DFT results

| Compound | Space group | Functional | Average distance between Pb and its 15 nearest neighbours [Å] | Average distance between Sn and its 15 nearest neighbours [Å] |
|---|---|---|---|---|
| PbSn<sub>3</sub>PdFe | C2 | PBEsol | 3.258 | 3.252 |